DFT results

We ran LDA on cubic SrPtIn [P213, #198] and found that its density of states within about 0.4 eV of the Fermi level is 0.494 states/eV per atom.

When Te_i⁰ in monoclinic WMo3S7Te [Pm, #6] (relative to the pure elements, supercell of 24 atoms) is calculated with MACE-MPA-0+D3(BJ) (machine-learned potential) (remark: doubtful: the cells may differ in a second way, such as a distortion that only some of them made, so their differences needn't come from the stated change), the formation energy is 2.41 eV.

We ran r2SCAN+rVV10 on the (001) surface of SrReF6 [Fm-3m] (13.0 Å film) and found that its ionization potential is 5.67 eV.

When a neutral Zr vacancy in ZrInAl2 [I-4m2] (36-atom cell) is calculated with PBEsol, the density of states within about 0.4 eV of the Fermi level is 0.390 states/eV per atom.

When a (110)-cut slab of GaO (thickness ≈ 9 Å, Al substituted for the outermost Ga) is calculated with PBEsol, the work function is 4.69 eV.

We ran BLYP on the (11-20) surface of MgYNi2Si2 [P-3m1] (6.0 Å film) and found that its calculated band gap is 0.00 eV.

When Sb_Bi in rhombohedral Sr3Bi2 [R-3, #148] (on 1 of 12 sublattice sites) is calculated with r2SCAN, the calculated gap between filled and empty levels is 0.016 eV.

We ran vdW-DF2 on tetragonal ScZrRh2 [P4/mmm, #123] and found that its density of states within about 0.4 eV of the Fermi level is 0.833 states/eV per atom.

We ran r2SCAN on v_Zn⁰ (next to 3 S and 1 Te) in trigonal HgZn3STe3 [P3m1, #156] (relative to the pure elements, supercell of 32 atoms) (remark: doubtful) and found that its formation energy is 2.02 eV.

When v_F⁰ (8-fold site) in trigonal CsLaPbF6 [P3, #143] (periodic cell with 27 atoms) is calculated with PBEsol (remark: doubtful: the cell isn't fully relaxed), the net spin moment of the cell is 1 μB and the largest spin moment on one atom is 0.096 μB.

When a freestanding sheet of orthorhombic AgPbI3 [Cmc21, #36] (number of layers: 2) is calculated with HSE06+D3(BJ), the calculated smallest direct gap is 3.169 eV.

When Ge_Mo (site 2 of 2) in monoclinic Zn3Mo2O9 [P21/m, #11] (on 1 of 4 sublattice sites) is calculated with PBEsol (remark: doubtful: the moment doesn't fit the electron count, so bands are partly filled on this k-mesh), the net spin moment of the cell is 1.848 μB and the largest spin moment on one atom is 0.233 μB.

We ran PBEsol on orthorhombic WRuO4(010) surface [Cmmm, #65] (10.3 Å thick film) and found that its density of states within about 0.2 eV of the Fermi level is 0.444 states/eV per atom.

We ran PBEsol on In_Sb in tetragonal TiV5Sb2 [P-4m2, #115] (on 1 of 8 sublattice sites) and found that its density of states within about 0.4 eV of the Fermi level is 1.186 states/eV per atom.

We ran r2SCAN on hexagonal Ti4GaGeN2(11-20) surface [P-6m2, #187] (7.5 Å thick film) and found that its surface energy is 2.09 J/m².

We ran PBEsol on the (10-11) surface of CoNi [R-3m] (8.5 Å film) and found that its density of states within about 0.2 eV of the Fermi level is 1.203 states/eV per atom, its spin polarisation near the Fermi level is -73.24 % and its largest spin moment on one atom is 1.796 μB.

When P_S (site 3 of 5) in trigonal ordered Zr0.2Ti0.8S2 [P-3m1, #164] (on 1 of 30 sublattice sites) is calculated with r2SCAN+D3(BJ), the lattice constant a is 3.467 Å, the lattice constant c is 28.25 Å, the mean distance from the doped site to its 3 nearest neighbours is 2.444 Å and the change in volume per atom is -1.000 %.

We ran r2SCAN on tetragonal Y4RuPt3(110) surface [P4/mmm, #123] (12.1 Å thick film) and found that its density of states within about 0.2 eV of the Fermi level is 0.592 states/eV per atom.

We ran PBEsol on orthorhombic CdHg2Te3(110) surface [F222, #22] (4.5 Å thick film) and found that its mean distance to the nearest neighbour is 2.825 Å, its distance between the film's outermost nuclei is 4.762 Å and its shortest distance between two atoms is 2.728 Å.

When Ti_Au⁰ in hexagonal Ti3AuN2 [P63/mmc, #194] (periodic cell with 48 atoms) is calculated with r2SCAN+SOC, the density of states within about 0.4 eV of the Fermi level is 0.559 states/eV per atom.

We ran HSE06+D3 on monoclinic ordered In0.5Ga1.5Te5 [Cm, #8] and found that its density is 5.658 g/cm³, its mean distance to the nearest neighbour is 2.686 Å, its lattice constant a is 16.37 Å, its lattice constant b is 4.185 Å, its lattice constant c is 13.71 Å and its β of the conventional cell is 91.16 °.

When v_Ga⁰ (site 1 of 6) in monoclinic ordered GaAs0.25Sb0.75 [Cm, #8] (periodic cell with 32 atoms) is calculated with r2SCAN+D3(BJ), the calculated widest gap near the Fermi level is 0.218 eV and the calculated gap between filled and empty levels is 0.000 eV. Experiment gives undoped GaAs0.25Sb0.75 (alloy, F-43m) a band gap of 0.68 eV (polycrystal, 300 K, optical).

When v_Si⁰ (site 2 of 7) in triclinic ordered Sn0.1Ge0.2Si0.7 [P1, #1] (periodic cell with 30 atoms) is calculated with HSEsol (remark: doubtful: a hybrid seldom loses a moment, so this one has probably kept a false state from its start), the calculated gap between filled and empty levels is 0.000 eV, the net spin moment of the cell is 0.000 μB and the largest spin moment on one atom is 0.014 μB.

When Sn_Ga in tetragonal Sc2ZrGa2 [P4/mbm, #127] (on 1 of 12 sublattice sites) is calculated with r2SCAN, the density of states within about 0.4 eV of the Fermi level is 1.048 states/eV per atom.

We ran r2SCAN on trigonal HfZrCSb [P-3m1, #164] and found that its density of states within about 0.4 eV of the Fermi level is 0.451 states/eV per atom.

We ran PBEsol on monoclinic Y3Sc3AsS5 [Cm, #8] and found that its volume is 19.3 Å³ per atom.

When cubic ordered Mo0.25W0.75 [Fm-3m, #225] is calculated with SG4, the density of states within about 0.4 eV of the Fermi level is 0.508 states/eV per atom, the shear modulus (Hill average) is 151.8 GPa, the Young's modulus (Hill average) is 392.5 GPa, the energy of mixing from Mo and W in the Im-3m structure is -5.024 meV/atom, the Poisson's ratio (Hill average) is 0.293 and the longitudinal speed of sound in a polycrystal is 5.493 km/s.

When Co_Ni in tetragonal YbNi2Si2 [I4/mmm, #139] (on 1 of 10 sublattice sites) is calculated with HSE12 (remark: doubtful), the density of states within about 0.4 eV of the Fermi level is 0.431 states/eV per atom.

We ran r2SCAN on W_Zr in hexagonal ZrZn3 [P63/mmc, #194] (on 1 of 6 sublattice sites) and found that its substitution energy is 2.55 eV.

When Ag3Rh3Co6Al4 [Cm] is calculated with PBEsol, the net magnetic moment is 0.58 μB per atom.

We ran HSE06 on monoclinic AuAg5Zn6(100) surface [C2/m, #12] (20.3 Å thick film) and found that its density of states within about 0.2 eV of the Fermi level is 0.249 states/eV per atom.

We ran PBEsol on a (11-20) film of Co2Ni7 (about 8 Å thick ({211} on the underlying cubic axes), with Al for the outermost Ni) and found that its work function is 4.52 eV.